At the a calculation of the electrons' pair interaction (RPA screening on LDA's bands, with Morel-Anderson retardation) level, Sc1 Zr1 (space group P-6m2, No. 187) shows a renormalized Coulomb parameter μ* at a phonon frequency of 25 meV of 0.16.